Calculated properties

crystal & symmetry & system & method & remark & result \\
\hline
gas-phase dissociation PMe2Ph → PMePh + CH3 & - & - & CCSD(T)//ωB97X-D3(BJ) & not checked against measurements & bond dissociation energy at 0 K 2.95 eV \\
palladium & Fm-3m & Pd-site Sc impurity at the edge dislocation (b = 1/2⟨110⟩), b = 1/2⟨110⟩, ξ ∥ ⟨112⟩, (111) glide plane, defect repeated periodically every 9.5 Å along the line & RPBE on PBEsol geometries & the same calculation in r2SCAN missed its lab check in other metals & binding energy to the dislocation (positive if they attract) 0.15 eV \\
reaction of WBr5 with HCOOH to form W(HCOO)Br4 and HBr in the gas phase & - & - & transition-state theory with Eckart tunneling on r2SCAN-D4//ωB97X-D3(BJ) & the same calculation in ωB97M-V missed its lab check on rates; strong spin-orbit coupling is left out & log10 of the rate constant in cm³ molecule⁻¹ s⁻¹ (100 °C, high-pressure limit) -15.9; log10 of the rate constant in cm³ molecule⁻¹ s⁻¹ (200 °C, high-pressure limit) -15.6; log10 of the rate constant in cm³ molecule⁻¹ s⁻¹ (300 °C, high-pressure limit) -15.4; log10 of the rate constant in cm³ molecule⁻¹ s⁻¹ (400 °C, high-pressure limit) -15.2 \\
HfSe$_{2}$ monolayer on a polar CuBiP$_{2}$Se$_{6}$ monolayer & - & (√3×√3)R30° on (1×1), polar layer strained to fit, with HfSe$_{2}$ on its Cu-bearing face and its dipole pointing toward that face & optB86b-vdW & not checked against measurements; sensitive to the choice of valence shells & interlayer binding energy 21.98 meV/Å²; interlayer spacing between the facing atomic planes 3.110 Å \\
wurtzite BeO & P63mc & Li on Be's site next to interstitial H, charge 0, atom: Be with 4 O at 1.62 to 1.72 Å and 1 Li at 2.16 Å, 2.2 Å from the defect & r2SCAN ΔSCF & such values missed their lab check, which had only other elements & core-level Be 1s binding-energy shift (relative to the perfect crystal) -0.11 eV \\
AlP & F-43m & interstitial Li at the intrinsic stacking fault on (111), charge +1 & r2SCAN (VASP) & not checked against measurements; uncertain by about 0.005 eV from the potential step across the fault & segregation energy (on the lowest site in the fault, negative if bound, from the side of the polar fault on which the guest's energy is lower) 0.100 eV; segregation energy (on the lowest site near the fault, negative if bound, from the side of the polar fault on which the guest's energy is lower) -0.001 eV \\
non-crystalline In–Ga–Zn oxide with [In]:[Ga]:[Zn] = 3:2:1 & - & In atom (bonded to 5 O; to 6 O without the defect; 3.79 Å from the defect) at an O vacancy holding two H (charge 0; as two H on metals; the missing O was bonded to 2 In and 2 Ga; nearest metals Ga at 1.6 Å, Ga at 1.9 Å, In at 2.9 Å, In at 3.4 Å and In at 3.5 Å) & r2SCAN & such values missed their lab check, which had only other elements; a learned potential made the glass; includes a lasting rearrangement of the glass & quadrupole coupling C_Q of ¹¹⁵In 256 MHz; field-gradient asymmetry η 0.73 \\
the gas-phase oxidative addition Ru(cod)(CO)2 + H2O → RuH(cod)(OH)(CO)2 & - & cod: 1,5-cyclooctadiene & PW6B95-D3(BJ)//ωB97X-D3(BJ) & the same calculation in ωB97M-V missed its lab check on transition metals' reaction enthalpies & reaction enthalpy at 298 K -16.9 kJ/mol \\
NiAl & Pm-3m & Mn-C pair (Mn on Al's site and C off-centre on a vacant Ni site), CsCl type structure, 108-site supercell, 3.78 Å apart, on lattice sites 4.75 Å apart, sharing 1 host neighbour, C beside 1 Ni and 4 Al & PBEsol on rescaled r2SCAN geometries & not checked against measurements; the lone C has another site of nearly the same energy; may include binding to the vacancy beside C & binding energy (positive if they attract) 0.008 eV \\
nickel monosilicide & Pnma & interstitial-substitutional H-O pair, with O replacing Ni and displaced from the ideal lattice site,, MnP structure type, 96 lattice sites, pair separation 2.53 Å, no common host nearest neighbours, H with 1 Si and 2 Ni nearest neighbours, O with 3 Si nearest neighbours & RPBE on rescaled r2SCAN geometries & not checked against measurements; may include binding to the vacancy beside O & binding energy (positive if they attract) 0.413 eV \\
amorphous In-Ga-Zn oxide (In:Ga:Zn = 2:1:3) & - & O atom (neighbours Zn at 2.00 Å (which has 4 O), In at 2.09 Å (5 O), In at 2.10 Å (5 O), Zn at 2.14 Å (5 O)), defect-free, quenched sample 7, 1 eV broadening, energy scale calibrated to ZnO's measured peak & r2SCAN with half a core hole & not checked against measurements; a learned potential made the glass & peak cross-section of the O K-edge absorption (1st of 3 peaks) 1.03 Mb; peak cross-section of the O K-edge absorption (2nd of 3 peaks) 0.99 Mb; peak cross-section of the O K-edge absorption (3rd of 3 peaks) 0.70 Mb \\
alpha-aluminum oxide & R-3c & chromium substitutional on aluminum, charge -2, spin 5/2, about C3 symmetry, nucleus: O with 4 Al at 1.84 to 1.99 Å, 3.14 Å from the atom with the most spin, mean of 3 alike & r2SCAN on HSE06 geometries & - & quadrupole coupling eQVzz/h of ¹⁷O 2.10 MHz; net spin on the atom (in its Voronoi cell) 0.013 electrons \\
non-crystalline In-Ga oxide of metal composition In:Ga = 1:2 & - & O atom (bonded to 1 In and 2 Ga at 1.83 to 2.11 Å) (the lower in coupling of 2 such), no defects, quench #7 & r2SCAN with semicore states & such values missed their lab check; a learned potential made the glass & quadrupole coupling C_Q of ¹⁷O 4.77 MHz \\
(0001)-oriented wurtzite Zn$_{0.67}$Mg$_{0.33}$O between short-circuited tantalum-terminated TaC(111) electrodes & - & monodomain ordered-alloy slab of 8 cation planes, minority cations forming zigzag chains, NaCl-structure TaC strained to be commensurate with the slab & PBEsol on r2SCAN+rVV10 geometries & the same calculation in HSE06 missed its lab check; an interface reacted; a band edge is near the Fermi level in r2SCAN+rVV10, so carriers may spill into the film & electron barrier (interface that the polarization points away from) -0.25 eV; electron barrier (interface that the polarization points toward) -0.47 eV; hole barrier (interface that the polarization points away from) 1.88 eV; hole barrier (interface that the polarization points toward) 2.10 eV \\
non-polar Pbcn phase of Hf$_{0.75}$Zr$_{0.25}$O$_{2}$ with 12.5% of the cations replaced by Sc and 3.12% of the O sites vacant for charge compensation & - & 0 GPa, Hf$_{21}$Zr$_{7}$Sc$_{4}$O$_{62}$ quasirandom supercell, single configuration & r2SCAN & not checked against measurements & shortest edge of the pseudocubic cell 4.946 Å; middle edge of the pseudocubic cell 5.229 Å; longest edge of the pseudocubic cell 5.686 Å \\
first intermediate in the aqueous cleavage of the Si-N bond of SiCl(OH)2-NHSiH3 (a cluster model of nitride with leftover Cl) by two HF & - & 3 further explicit waters, etchant at 1 mol/L, its parts already together, associative path; at this point: adduct & B3LYP-D4/C-PCM & - & Si-N distance (bond to the leaving group) 1.710 Å; Si-F distance (new bond) 1.714 Å; angle between the new bond and the bond to the leaving group 92 degrees \\